the reaction cyclo[C(C(CH3)2)CHCHC(CH2)CHCH]* + O* → cyclo[C(C(CH2)(CH3))CHCHC(CH2)CHCH]* + OH* on Ru(0001) / optB88-vdW//rev-vdW-DF2 (remark: the same calculation in rev-vdW-DF2 missed its lab check; the barrier may be too low, as DFT didn't follow the whole path) / activation energy relative to the separately adsorbed reactants: 1.30 eV